Computed values

At the r2SCAN level, ordered Ta<sub>0.5</sub>Nb<sub>0.5</sub>RhSn [Pm] shows a nearest neighbours (Rh–Sn) of 2.66 Å, a nearest neighbours (Ta–Rh) of 2.66 Å and a nearest neighbours (Nb–Rh) of 2.67 Å.